hydroxylated (-111) face of monoclinic-phase ZrO₂ bearing 4.5 bridging OH groups per square nanometer, Si atom (bonded to 3 H and Si, and to 2 O of the surface) of intact adsorbed Si2H6, coverage 0.75 per nm² by r²SCAN+rVV10 (remark: a bond of the surface opens) -> shortest Si–H bond 1.51 Å, Si-H bond length (max) 1.67 Å, bond length d(Si-Si) 2.38 Å, shortest Si–O bond length to the surface 1.85 Å, largest Si(adsorbate)–O(surface) bond distance 1.88 Å, z − z(top heavy atom of the adsorbate-free surface) 0.9 Å
perovskite cell of 8 BaTiO₃ units with co-substitution of 2 Ba by Na and 2 Ti by Ta, one quasi-random cell, stress-free, space group Cm, pseudocubic axes a ≤ b ≤ c, single domain at 0 K and fixed strain by LDA (remark: the same calculation in r2SCAN+rVV10 missed its lab check; seems to include a switch that may be irreversible; the cell is polar, so this may be a frozen ferroelectric's response) -> ε_r along b between E = −1 and +1 MV/cm 185, ΔP_b at 1 MV/cm (stiffer polarity) 7.13 μC/cm2, energy storage density at 1 MV/cm along b, in the stiffer direction 3.30 J/cm³, induced polarization along b at 1 MV/cm for the field polarity with the larger response 25.41 μC/cm2, dielectric energy density at 1 MV/cm applied in the more easily polarised sense of the b axis 4.84 J/cm³
monoclinic Al₇ScN₈ (space group Cm), palladium atom occupying an aluminum lattice site, an ordered alloy, on the 2a site with 4 N neighbours at a mean 1.91 Å, with the pure elements as reservoirs by r²SCAN with HSE06 band edges (remark: not checked against measurements) -> E_form (E_F at midgap) 6.78 eV, lowest-formation-energy charge state at midgap -1 e
wet-etch step in which aqueous NH₂O⁻ cleaves the SiC or SiCO model cluster Si(OH)₂F-CH₂SiH₃ at the Si-C bond, 3 further explicit waters, etchant at 1 mol/L, associative path by LC-ωPBE-D3(BJ)/SMD//B3LYP-D4 (remark: this method missed its lab check) -> Gibbs free energy of association of the separated reactants into the reactant complex at 25 °C -33.3 kJ mol⁻¹, ΔG_TS1 vs. isolated reactants (Si–O bond making plus 2 H transfers, T = 25 °C) 32.4 kJ mol⁻¹, ΔG of the first intermediate (adduct) vs. separated reactants at 25 °C -7.8 kJ mol⁻¹, Gibbs energy of the Si–O bond-forming transition state (TS2) at 25 °C measured from the reactants at infinite separation 56.7 kJ mol⁻¹, Gibbs energy ΔG of the 2nd intermediate (addition complex) relative to the infinitely separated reactants at 25 °C 44.0 kJ mol⁻¹, relative Gibbs free energy G_rel of TS3 versus separated reactants, Si-C bond breaking and H transfer, 25 °C 110.4 kJ mol⁻¹
CHCHC* → CHC* + CH* over CsCl-type RuSi(110) terminated by Ru and Si, Si precoverage 14.4 nm⁻², 0.97 nm² cell by RPBE//rev-vdW-DF2 (remark: the barrier may be far too high, as the path may not begin at the reactant's lowest pose; the surface itself rearranges) -> forward barrier E_a,fwd, referenced to the adsorbed reactant 2.10 eV, transition-state destabilization relative to the clean surface, both energies referenced to the gas (positive = less stable) 0.14 eV
CH₃OH(a) → CH₃(a) + OH(a) on oxygen-precovered iridium (111) at 9.7 O nm⁻², 1.03 nm² cell by harmonic transition-state theory on r²SCAN+rVV10//rev-vdW-DF2 (remark: the same calculation in rev-vdW-DF2 missed its lab check on clean surfaces' barriers; the barrier may be too high, as the path starts above the reactants' lowest state; the layer rearranges into a higher form than its reference, and a lower one may exist; the search may have missed a lower arrangement of the layer) -> log10 of the unblocked reaction probability per gas-surface encounter at 300 °C (no blocking by the layer) -17.5
Al atom migration along the coincidence-matched Rh(111)/TiN(111) heterointerface with Ti-terminated TiN, matched at 16:13 surface cells, rotated by 13.9°, TiN strained by -0.4% and -0.4% by r²SCAN (remark: this method missed its lab check; an idealized interface; metastable, as the host can rebuild around the defect) -> segregation energy from the Rh lattice interior, most stable bulk site as reference (negative = stable segregation) 0.02 eV
amorphous In-Ga oxide (In:Ga = 1:2), Ga atom (bonded to 4 O; 2.62 Å from the defect) at interstitial H (charge -1; as H on metal; nearest metals In at 1.8 Å, Ga at 1.9 Å, Ga at 2.6 Å, In at 2.7 Å and Ga at 3.2 Å) by r²SCAN (remark: such values missed their lab check; a learned potential made the glass; usually not the lowest form at this charge) -> ⁷¹Ga C_Q 21.7 MHz, asymmetry parameter η of the electric field gradient tensor 0.83
alpha-GaN, silicon-aluminum pair (Si_Ga–Al_Ga), charge +1, Cs symmetry, local vibrational mode: the highest of 9 found about its light atoms, mainly a stretch of N-Si by r²SCAN (remark: further local modes may be missing; may lie within the host's longitudinal optical band) -> harmonic frequency 779 cm^-1, harmonic frequency with the defect's ²⁸Si replaced by ³⁰Si 776 cm^-1, harmonic LVM frequency for ¹⁵N instead of ¹⁴N at one nitrogen located 1.78 Å from the defect silicon 765 cm^-1
hexagonal Zr (space group P6₃/mmc), N in an interstitial site at an edge ⟨a⟩ dislocation on the prismatic plane, Burgers vector 1/3⟨11-20⟩, line along [0001], glide plane (1-100), one defect per 10.2 Å of line by PBEsol -> distance between N and its closest neighboring atom at the core 2.20 Å, Löwdin charge on N at the dislocation core -0.64 e, distance r from the core center, most stable site 4.0 Å, Voronoi excess volume of its most favourable core site before segregation 3.5 %
gaseous FeCp(CO), name: carbonyl(cyclopentadienyl)iron by binary-encounter-Bethe (BEB) theory on Hartree-Fock orbitals with an ωB97M-V threshold (remark: not checked against measurements) -> total cross section for ionization by electron impact at 8 eV 0.0815 Å², total cross section for ionization by electron impact at 10 eV 0.615 Å², total cross section for ionization by electron impact at 12 eV 1.50 Å²
gaseous P(NHMe)3, name: tris(methylamino)phosphine by G0W0@ωB97X-D3(BJ)//ωB97X-D3(BJ) (remark: not checked against measurements) -> BE of occupied level 15 (levels counted from the highest, degeneracies grouped) 21.4 eV, BE of occupied level 16 (levels counted from the highest, degeneracies grouped) 21.9 eV, BE of occupied level 17 (levels counted from the highest, degeneracies grouped) 22.4 eV, BE of occupied level 18 (levels counted from the highest, degeneracies grouped) 27.0 eV, BE of occupied level 19 (levels counted from the highest, degeneracies grouped) 28.3 eV
clean anatase TiO₂(101) surface, ordered monolayer of the phosphonic acid C11H26NO3P (R-PO(OH)2 → RPO3H* + H*, R = 11-aminoundecyl, H* on a surface anion), 5.17 molecules per nm², 2 per cell by rev-vdW-DF2 (remark: not checked against measurements; protons moved, so the layer isn't quite the equation's product) -> monolayer formation energy per molecule from the uncoated substrate and the vapor (negative values favorable) -2.84 eV, monolayer formation energy per unit area from the uncoated surface and the gas (negative if favourable) -14.7 eV/nm²
the product complex of the gas-phase silylation NiCp(NO) + SiH4 → Ni(SiH3)(NO) + CpH, singlet by r²SCAN-D4//ωB97X-D3(BJ) (remark: not checked against measurements; spin-contaminated) -> enthalpy relative to the separated reactants at 298 K 44.0 kJ mol⁻¹
amorphous In-Zn oxide (In:Zn = 2:1), In atom (bonded to 5 O; 3.43 Å from the defect) at an O vacancy (charge +2; the missing O was bonded to 3 In; nearest metals In at 2.4 Å, In at 2.5 Å, Zn at 2.8 Å, In at 3.2 Å and In at 3.4 Å) by HSE06 on r²SCAN geometries (remark: such values missed their lab check, which had only other elements; a learned potential made the glass) -> ¹¹⁵In quadrupolar coupling constant C_Q 96 MHz
tetragonal AlTiN₂ (space group I4₁/amd), one C atom captured by the Ti monovacancy, C next to 1 N, one Al atom moved from its own site to a site of Ti, host N displaced off the lattice sites by r²SCAN (remark: rough, from a coarse k-mesh) -> relaxation volume 8.2 Å^3